the gas-phase protolysis BCl3 + CH3C(O)OH → BCl2OC(CH3)(O) + HCl
functional: transition-state theory with Eckart tunneling on PBE0-D3(BJ)//ωB97X-D3(BJ)
remark: the same calculation in ωB97M-V missed its lab check on rates; overstated, as the saddle lies below the reactants
log10(k_∞/cm³ molecule⁻¹ s⁻¹) at 100 °C: -11.8
log10(k_∞/cm³ molecule⁻¹ s⁻¹) at 200 °C: -12.3
log10(k_∞/cm³ molecule⁻¹ s⁻¹) at 300 °C: -12.7
log10(k_∞/cm³ molecule⁻¹ s⁻¹) at 400 °C: -12.9